Simulation summary

Within derived from HSE06, and from the Bethe-Salpeter equation (on r2SCAN's bands, from G0W0's gap), with any spin-orbit correction, Ba3Lu4O9 (space group R3) is found to have an optical gap (first bright exciton, SOC-corrected) of 5.09 eV.